Calculated properties

PBEsol predicts that half-Heusler NiMgSb has an E_f of -0.4 eV per atom. r2SCAN predicts that rhombohedral Ti2AsTe2 (R-3m, no. 166) has an E_f of -0.9 eV per atom. r2SCAN predicts that orthorhombic Al3Ba3Si2 (Cmcm, no. 63) has an E_f of -0.4 eV per atom. r²SCAN+rVV10 predicts that cubic Pd2La2O7 (Fd-3m, no. 227) has an E_f of -2.1 eV per atom. r²SCAN+rVV10 predicts that In2TeSe2 (I41md) has an E_f of -0.6 eV per atom. PBEsol gives orthorhombic NiHfGe (Pnma, no. 62) an E_f of -0.8 eV per atom. r2SCAN predicts that orthorhombic Ta2Ge (Pnma, no. 62) has an E_f of -0.4 eV per atom. r2SCAN predicts that orthorhombic WLaBaNaO6 (Pnnn, no. 48) has an E_f of -2.9 eV per atom. r2SCAN gives tetragonal V2Ba3O7 (I4/mmm, no. 139) an E_f of -3.0 eV per atom. r²SCAN+rVV10 predicts that monoclinic Y3LaSe6 (P21/m, no. 11) has an E_f of -2.2 eV per atom. r2SCAN predicts that Sc4C2S (Cmcm) has an E_f of -1.1 eV per atom. r2SCAN predicts that tetragonal CuMn2Sr2As2O2 (I-4m2, no. 119) has an E_f of -1.6 eV per atom. r²SCAN+D4 gives orthorhombic AlGa2N3 (Cmc21, no. 36) an E_f of -1.0 eV per atom. r²SCAN+U gives monoclinic NiYF5 (C2/c, no. 15) an E_f of -3.5 eV per atom. r2SCAN predicts that rhombohedral Sc4Ca3O9 (R32, no. 155) has an E_f of -3.5 eV per atom. r²SCANh predicts that tetragonal strontium dioxide (I4/mmm, no. 139) has an E_f of -2.1 eV per atom. When SrO2 (I4/mmm) is measured, the formation enthalpy is -633.4 kJ/mol (298 K). r2SCAN predicts that Li3Sc5O8 (R-3m) has an E_f of -3.2 eV per atom. r2SCAN gives rhombohedral RuCr8 (R-3, no. 148) an E_f of 0.0 eV per atom. r2SCAN gives Ca3In2O6 (Pmc21) an E_f of -2.6 eV per atom. r2SCAN predicts that monoclinic scandium dioxide (C2/m, no. 12) has an E_f of -3.1 eV per atom. r2SCAN gives rhombohedral ZrRa4O6 (R-3c, no. 167) an E_f of -2.9 eV per atom. r2SCAN gives rhombohedral NiFe4 (R-3m, no. 166) an E_f of 0.0 eV per atom. r2SCAN predicts that monoclinic TiHfN (C2/m, no. 12) has an E_f of -1.3 eV per atom. r2SCAN predicts that hexagonal Ni6TaZr (P-6m2, no. 187) has an E_f of -0.4 eV per atom.